First-principles data

Pb3CdSeTe3 (Cm), (010) surface, 6.6 Å film by DFT (PBEsol) → calculated E_g^dir 0.426 eV
hexagonal ordered Zr3Ga0.5Al0.5 (P-6m2), Vac_Zr^0 center (site 2 of 2), simulation box of 24 atoms by rev-vdW-DF2 → density of states within about 0.4 eV of the Fermi energy 0.965 states/eV per atom
Hg2Zn3S5 (Imm2) by DFT (r2SCAN) → mean atomic volume 21.9 Å³/atom
monoclinic TiMnO4 (P2/c), Vac_Ti^0 center, simulation box of 24 atoms by DFT (LDA) (remark: not the ground state) → calculated E_gap (HOMO-LUMO) 0.000 eV
orthorhombic GaAlS3 (010) surface (Pnma), film thickness 7.1 Å by HISS → calculated band gap 4.33 eV
hexagonal Ti4AuInC2 (11-20) surface (P-6m2), film thickness 7.7 Å by hybrid DFT (HSE06) (remark: doubtful: it includes the strain energy of another functional's geometry) → surface energy σ 2.24 J/m²
D022 TaAl3 (I4/mmm), Ir_Ta center, on 1 of 9 sublattice sites by hybrid DFT (HSE06) → density of states within about 0.4 eV of the Fermi energy 0.146 states/eV per atom
CuSi2P3 (Cm) by DFT (PBEsol) → mean atomic volume 17.7 Å³/atom
tetragonal SrNi2P2 (100) surface (I4/mmm), film thickness 7.8 Å by hybrid DFT (HSE06) (remark: doubtful: it includes the strain energy of another functional's geometry) → surface energy σ 0.87 J/m²
LaLuNb2O8 (P2), neutral Nb vacancy (6-fold site), 24-atom cell by r2SCAN+D3(BJ)-ATM → net magnetic moment of the simulation cell (spin only) 5 μ_B, maximum spin magnetic moment on a single atom 1.129 μ_B
monoclinic BaAg6In6 (C2/m), Vac_In^0 center (site 2 of 3), 26-atom cell, chemical potentials of the pure elements by DFT (PBEsol) → formation energy 1.32 eV
Hf2CoCuGe2 (P3m1), (11-20) surface, 4.1 Å film by DFT (PBEsol) → surface energy σ 1.98 J/m²
tetragonal MgMnCu2S4 (I-42m) by DFT (r2SCAN) → net magnetization 0.38 μ_B/atom
AlB3N2P2 (Cm) by DFT (LDA) → average electron effective mass 0.79 m0
La12InSn3 (P4/mmm) by r2SCAN+rVV10 → density of states within about 0.4 eV of the Fermi energy 1.142 states/eV per atom
Mg8Rh3Au (C2/m) by DFT (r2SCAN) → mean atomic volume 17.3 Å³/atom
orthorhombic Sr2IrGe (Amm2), Ir_i^0 center, simulation box of 32 atoms by hybrid DFT (HSE06) → density of states within about 0.4 eV of the Fermi energy 0.448 states/eV per atom
monoclinic Na3InP2O8 (C2/m), N_O center (site 3 of 3), on 1 of 24 sublattice sites by r2SCAN+D3(BJ)-ATM → net magnetic moment of the simulation cell (spin only) 1 μ_B, maximum spin magnetic moment on a single atom 0.556 μ_B
monoclinic Ti2CoCu3Al2 (Pm), Hg_Al center (5-fold site), on 1 of 8 sublattice sites by r2SCAN-L → density of states within about 0.4 eV of the Fermi energy 0.691 states/eV per atom
tetragonal LaAuO (101) surface (P4/nmm), film thickness 14.1 Å by hybrid DFT (HSE06) → IP 4.22 eV
cubic Ti3Pt (Pm-3n), Y_Pt center, 25% Y substitution by SCAN (remark: doubtful: the average over energy may be far from the value at the Fermi level itself, and can even change the other way) → density of states within about 0.4 eV of the Fermi energy 1.141 states/eV per atom
monoclinic ordered Cd0.4Zn0.6S (100) surface (C2), film thickness 8.8 Å by PBEsol+D3(BJ) (remark: doubtful: it includes the strain energy of another functional's geometry) → surface energy σ 1.22 J/m²
tetragonal BaSr4Ca (110) surface (P4/mmm), film thickness 13.3 Å by hybrid DFT (HSE06) (remark: doubtful: it includes the strain energy of another functional's geometry) → surface energy σ 0.34 J/m²
tetragonal MnGaGe (P4/nmm), Sc_Ge center, on 1 of 8 sublattice sites by DFT (PBEsol) → density of states within about 0.4 eV of the Fermi energy 0.579 states/eV per atom, DOS spin polarization near E_F -39.90 %, net magnetic moment of the simulation cell (spin only) 13.25 μ_B, maximum spin magnetic moment on a single atom 1.837 μ_B
monoclinic Y3Sc5N8 (Pm), Vac_Sc^0 center (site 1 of 5), simulation box of 32 atoms by DFT (r2SCAN) (remark: doubtful: the moment doesn't fit the electron count, so bands are partly filled on this k-mesh) → net magnetic moment of the simulation cell (spin only) 2.812 μ_B, maximum spin magnetic moment on a single atom 0.473 μ_B
tetragonal CaZrNbVO8 (I-4m2) by BEEF-vdW → mean atomic volume 13.7 Å³/atom
triclinic NbS2F2 (P-1), Vac_Nb^0 center, simulation box of 30 atoms by r2SCAN+D3(BJ) → mean outward relaxation of the nearest neighbours around the defect 0.291 Å, maximum host-atom displacement Δr_max 0.759 Å
trigonal TiSnTaSe6 (P3m1), P_Se center (site 6 of 6), on 1 of 24 sublattice sites by HSE06+D3(BJ) (remark: doubtful) → substitutional energy 0.97 eV
tetragonal Y5Bi4Se (I4/m), Vac_Y^0 center (next to 5 Bi and 1 Se), simulation box of 30 atoms by DFT (r2SCAN) → density of states within about 0.4 eV of the Fermi energy 0.162 states/eV per atom
cubic Lu6Al2N (Fm-3m) by PET-OMAD-S (machine-learned potential) → polycrystalline shear modulus in the Voigt-Reuss-Hill approximation 37.58 GPa, Young's modulus (Voigt–Reuss–Hill average) 96.02 GPa, elastic stiffness constant C11 107.7 GPa, elastic stiffness constant C12 54.12 GPa, elastic stiffness constant C44 47.13 GPa, highest Γ-point phonon frequency of the simulation cell 397.4 cm-1
hexagonal Ti5Si3, Au_Ti center (15-fold site), on 1 of 20 sublattice sites by r2SCAN+SOC → density of states within about 0.4 eV of the Fermi energy 0.650 states/eV per atom
BaIr2B2 (I4/mmm), neutral C interstitial, 25-atom cell by TM → density of states within about 0.4 eV of the Fermi energy 0.328 states/eV per atom